Within PBEsol ΔSCF on r²SCAN geometries, the (V(O)–V(Ti)) defect complex in antiferrodistortive TiSrO3 (charge -2, on the O site with 2 Ti at 1.96 Å and 4 Sr at 2.67 to 2.85 Å, atom: Sr with 12 O at 2.64 to 3.15 Å, 3.1 Å from the defect) (remark: such values missed their lab check, which had only other elements) is found to have a Sr 3d XPS chemical shift relative to the defect-free host of 0.14 eV.